{"compound": "Y3Ag2Al (10-10)", "space_group": "P-3m1", "system": "thickness t = 17.5 Å", "method": "rev-vdW-DF2", "remark": "doubtful: it includes the strain energy of another functional's geometry", "E_surf [J/m²]": 1.25}
{"compound": "ScZr4N", "space_group": "P-1", "system": "neutral Zr vacancy defect (v_{Zr}) (14-fold site), supercell size: 36 atoms, reference: pure elements", "method": "GGA-PBEsol", "formation energy E_f [eV]": 3.59}
{"compound": "Nb6ZrV2Cr3", "space_group": "Cmmm", "method": "r²SCAN", "mean atomic volume [Å^3/atom]": 15.9}
{"compound": "YPt5As", "space_group": "P4/mmm", "system": "neutral Y vacancy defect (v_{Y}), simulation box of 28 atoms", "method": "DFT-LDA", "DOS near EF (about ±0.4 eV) [states/eV per atom]": 0.379}